PBE0-D3(BJ) predicts that the gas-phase reaction Co(iPr-dad)2 → Co(CH3CH(CH3)NCHCHNH)(iPr-dad) + CH3CHCH2 (iPr-dad: 1,4-diisopropyl-1,4-diazabutadiene) (remark: not checked against measurements) has a molar enthalpy of reaction at 298 K of 96.0 kJ mol⁻¹ and an entropy of reaction at 298 K and 1 bar of 196 J/(mol K). ωB97M-V//ωB97X-D3(BJ) predicts that the gas-phase dissociative ionization e⁻ + SiOCl2 → SiOCl⁺ + Cl + 2 e⁻ (remark: not checked against measurements) has a thermochemical onset at 0 K of 13.62 eV. DFT-r2SCAN predicts that layered hexagonal ZnO with Sc donors on 4.17% of the cation sublattice and compensating metal-site vacancies on 2.08% of it, flat layers imposed (stress-free, one quasi-random Zn45Sc2O48 cell) (remark: not checked against measurements) has an energy relative to the wurtzite phase of 88.0 meV per formula unit. optB88-vdW on rev-vdW-DF2 geometries gives an ordered monolayer of the thiol C12H26S (R-SH → RS* + ½ H2, R = dodecyl) on bare Ir(111) surface (3.93 molecules per nm², 1 per cell) (remark: this kind of calculation missed its lab check; such changes were mostly too negative; noisy by about 0.05 eV) an overlayer-induced change in work function ΔW of -1.94 eV. DFT-PBEsol predicts that an isolated Ru adatom on W(110) with 25% Sb in the top layer (remark: not checked against measurements; the adatom is metastable, as it's lower once it enters or rearranges the surface; the adatom is partly embedded, or the surface buckles under it; the added element's arrangement is assumed) has a lowest-barrier direction's hop activation energy of 1.287 eV, a second-lowest directional hopping barrier for surface diffusion of 1.394 eV and a barrier for replacement of a surface-layer atom by the adatom (exchange process) of 0.136 eV. DFT-r2SCAN predicts that an O atom (neighbours Ga at 1.84 Å (which has 4 O), Ga at 1.86 Å (4 O), Zn at 2.06 Å (4 O); 3.56 Å from the defect) at an O vacancy holding one H (charge -1; as H on metal; the missing O was bonded to 2 In, 1 Ga and 1 Zn; nearest metals Ga at 1.8 Å, Zn at 1.9 Å, In at 2.3 Å, In at 3.5 Å and In at 3.6 Å) in a-InGaZnO4 obtained at a quenching rate of 270 K ps⁻¹ (remark: not checked against measurements; a learned potential made the glass; metals trap two of the electrons, and in HSE06 such forms are almost never as stable as charge +1; includes a lasting rearrangement of the glass; without the cell's charged background, about 0.2 eV higher per unit of positive charge; with the core hole its sign may differ) has an initial-state O 1s core-level shift (CLS) from the mean O binding energy in the defect-free film of -0.19 eV and an initial-state oxygen 1s core-electron binding energy minus that of the same atom without the defect of -0.47 eV. r2SCAN+rVV10 predicts that the etch step (*O)3Si(OH) + HF(g) + HF(g) → (*O)3SiF + HF(g) + H2O(g) (HF replacing OH, with a second HF as the proton's relay) on amorphous SiO2 surface bearing 4.1 OH per square nanometre (at a site where one Si atom starts bonded to O at 1.60, O at 1.63, O at 1.64, O at 1.64 Å, 1.45 nm² cell) (remark: this method missed its lab check on barriers; one patch of a glass that a learned potential made; one site of one small amorphous model; the surface is metastable, as it has a lower form) has a forward activation barrier starting from the adsorbed reactant of 0.66 eV, a transition-state energy relative to the separated reactants of -0.63 eV, a transition-state energy relative to the adsorbed products of 1.05 eV and a largest cumulative energy rise from any state to a later one on the reaction and desorption pathway of 1.41 eV. harmonic transition-state theory on optB88-vdW//rev-vdW-DF2 gives the reaction CHNC* → CH* + CN* on Co/Si-terminated CoSi(100) (remark: the same calculation in rev-vdW-DF2 missed its lab check on barriers) a log10 of the forward rate coefficient in s⁻¹ at 200 °C of 4.3, a log10 of the forward rate coefficient in s⁻¹ at 300 °C of 5.9, a log10 of the forward rate coefficient in s⁻¹ at 400 °C of 7.1 and a common logarithm of the rate constant of the back reaction in s⁻¹ per site, at 300 °C and unit coverages of 4.4. r2SCAN on r2SCAN+rVV10 geometries predicts that a surface O atom (bonded to H and Al; level with the surface's top heavy atom; one of 7 alike) of hydroxylated α-Al2O3(0001), with 5.1 terminal OH and 5.1 bridging OH per nm² has a Bader atomic charge q(O) in the electronic ground state of -1.44 e and an atoms-in-molecules (AIM) charge on O with the core vacancy present and its charge counted of -0.96 e. optB88-vdW//rev-vdW-DF2 predicts that the surface reaction O2(ad) → 2 O(ad) on Rh(111) with coadsorbed CH2CHCH2 (2.0 nm⁻²) (1.01 nm² cell) (remark: the same calculation in rev-vdW-DF2 missed its lab check on clean surfaces' barriers) has an activation energy from the adsorbed reactant of 0.05 eV and a reverse barrier height, Eb,rev, from products at infinite separation on the surface of 2.72 eV. DFT-r2SCAN gives the fcc Cu(111) / bcc Mo(001) junction (listed from the bottom up, matched at 9:5 surface cells, strained by up to 1.1%, each crystal's close-packed rows turned from the last one's by 16°) (remark: this method missed its lab check; an idealized interface; it has moments that may be an artifact) a work of adhesion of Mo on Cu of 3.32 J/m^2. LAK on r2SCAN geometries predicts that an O atom (neighbours Zn at 1.92 Å (which has 4 O), Zn at 1.97 Å (4 O), In at 2.09 Å (5 O), Zn at 2.19 Å (5 O); 2.55 Å from the defect) at interstitial H (charge 0; as H on metal; nearest metals Zn at 1.7 Å, Zn at 1.8 Å, In at 2.4 Å, Zn at 3.2 Å and In at 3.3 Å) in amorphous In-Zn mixed oxide with a molar In-to-Zn ratio of 1:1 (remark: a learned potential made the glass; the structure isn't a minimum in HSE06; this form is never the stable one in HSE06) has an isotropic ¹⁷O hyperfine constant a_iso of -28.6 MHz, a smallest-magnitude ¹⁷O A-tensor principal component of -3.7 MHz, a ¹⁷O hyperfine coupling Ayy (intermediate-magnitude principal value) of -4.2 MHz and a largest-magnitude ¹⁷O A-tensor principal component of -77.9 MHz. RPBE predicts that a single Pt adatom on a pseudomorphic Ru bilayer on Pt(111) (remark: the same calculation in r2SCAN+rVV10 missed its lab check on metal adatoms; the added element's arrangement is assumed) has an adsorption energy relative to the free atom (negative = bound) of -4.723 eV. LC-ωPBE-D3(BJ)/SMD//B3LYP-D4 predicts that the aqueous cleavage of the Si-H bond of Si(OH)2F-H by HF (3 further explicit waters, etchant at 1 mol/L, associative path) (remark: this method missed its lab check; the change with temperature is unreliable) has a log10 of the Eyring rate constant per bond (s⁻¹) at 80 °C and 1 M etchant of 0.3. transition-state theory on optB88-vdW//r2SCAN+rVV10 gives the reaction [C5H9O2]* + HfCp(NMe2)3 → NMe2* + [C5H9O2]Hf(C5H5)(NMe2)2* (HfCp(NMe2)3 = (cyclopentadienyl)tris(dimethylamido)hafnium) at a full inhibitor layer of pivalic acid (bound by tBuCOOH → C5H9O2* + ½ H2; 3.8 per nm²), less one molecule per cell, on clean Ru(0001) surface (1.57 nm² cell, gas at 10 Pa) (remark: not checked against measurements; from a constrained structure, not a true saddle; the final products' energy is unknown; with estimated vibrations) a log10 of the site-normalised net rate (s⁻¹) at 150 °C, parallel reactions not considered of -28.3, a log10 of the site-normalised net rate (s⁻¹) at 250 °C, parallel reactions not considered of -24.2 and a log10 of the site-normalised net rate (s⁻¹) at 350 °C, parallel reactions not considered of -21.4. harmonic transition-state theory on r2SCAN+rVV10//rev-vdW-DF2 gives bond scission in SiI2N(CH3)2* giving N(CH3)2* and SiI2* on C49-TiSi2(021) terminated by Si atoms (lattice constants a < c < b) (remark: the same calculation in rev-vdW-DF2 missed its lab check on barriers; the saddle has no imaginary mode on a rigid slab; further bonds break past the saddle) a log10 of the forward rate coefficient in s⁻¹ at 200 °C of 9.0, a log10 of the forward rate coefficient in s⁻¹ at 300 °C of 9.7 and a log10 of the forward rate coefficient in s⁻¹ at 400 °C of 10.3. r2SCAN+rVV10 gives H2O adsorbed on a full inhibitor layer of bis(dimethylamino)dimethylsilane (bound by SiMe2(NMe2)2 + H* → SiC4H12N* + C2H7N; 3.1 per nm²) on a-Ta2O5 slab with 4.7 surface OH per nm² (1.27 nm² cell) (remark: one patch of a glass that a learned potential made; the slab has a lower form) a shift in the slab cell's dipole moment caused by adsorption (positive end towards vacuum counted as positive) of -0.04 e Å, an adsorption-energy ZPE correction of 0.11 eV and an entropy change on adsorption (harmonic approximation, 250 °C, 1 bar) of -146 J/(mol K). DFT-HSE06 gives interstitial K in anatase TiO2 [I41/amd] (with the pure elements as reservoirs) (remark: a lower state may be missing; not checked against measurements) a defect formation energy at mid-gap of 1.46 eV, an equilibrium charge state for a mid-gap Fermi level of 1 e and a charge-state +1 formation energy (EF at the VB maximum) of -0.38 eV. r2SCAN+rVV10 predicts that adsorbed AlCl3 on fluorinated bixbyite-phase In2O3(111) with a bridging F density of 3.4 nm⁻² (coverage 0.56 per nm², intact) (remark: a bond of the surface opens) has a net Bader charge of the adsorbate of 0.14 e and an E_vac(after adsorption) − E_vac(before adsorption) of 0.30 eV. rev-vdW-DF2 gives CH3C(CH2)CH2 adsorbed on the Cu(111) surface a smallest bond length between C of the adsorbate and Cu of the surface of 2.11 Å and a longest C–C bond in the adsorbed species of 1.51 Å. RPBE on r2SCAN+rVV10 geometries predicts that a short-circuited TiB2(0001)/Al0.67Sc0.33N(0001)/TiB2(0001) capacitor with a wurtzite film and Ti-terminated electrodes (8 cation planes thick, ordered alloy with zigzag chains of the rarer cation, AlB2-type TiB2 strained to fit the film, abrupt single-domain model) (remark: not checked against measurements; the electrode is strained by up to 6.8%; sensitive to spin) has an out-of-plane internal field E_int in the film (positive if parallel to the polarization) of 6.1 MV/cm. RPBE + a wind-force scattering model predicts that the jump of one solute Si atom into a neighboring Nb vacancy in Nb [Im-3m] (2.86 Å jump with fractional vector 0.5, 0.5, 0.5) (remark: the same calculation in r2SCAN missed its lab check; its sign is often wrong in transition metals) has an electron-wind coefficient K = Z*_wind ρ for current along the jump (negative for a push along the electron flow) of 73 μΩ·cm. HSE06-D3(BJ)//r2SCAN+rVV10 predicts that the reaction SiH3CH3(g) → SiH2CH3* + H* (dissociative adsorption) at the two atoms of one dimer (bare Ge and bare Ge) on clean Ge(001)-2x1 (2.56 nm² cell) (remark: not checked against measurements) has an adsorption energy before reaction (negative if bound) of -0.64 eV and an energy change on going from the separated reactants to the product of -1.69 eV. ωB97M-V//ωB97X-D3(BJ) gives the dissociation of gaseous B(NCO)3 into B(NCO)2 and NCO (remark: not checked against measurements) a 0 K bond dissociation energy of 5.70 eV.